Crystal	Space group	System	Functional	Remark	Mean density of states in a window of roughly ±0.4 eV centred on EF [states/eV per atom]
Ru2Ni3Zn	P4/mmm	-	LDA	-	1.095
ZrTiGe2	Pmmn	-	revPBE	-	0.490
ScNi6AsP3	P-6m2	-	PBE	-	0.562
Ga4Al2N5P	P3m1	-	r2SCAN	-	0.039
Ni2Zn3Si	Fd-3m	at 9 GPa	PBE	doubtful	0.297
CoPtNi6Si8	Pm	-	r2SCAN+rVV10	-	0.260
Mo7CrN8	Pmm2	-	PBEsol	-	0.468
WMo2ReS8	P-6m2	-	LDA	-	0.252